Computed values

crystal  theory  remark  one-step activation enthalpy at 298 K relative to the separated reactants [kJ/mol]
gas-phase reaction Zr(NMe2)4 + H2O → Zr(NMe2)3(OH) + HNMe2  CCSD(T)//PBE0-D3(BJ)  not checked against measurements; the reactants first form a complex; the barrier from the reactants' complex may be much higher  -29.3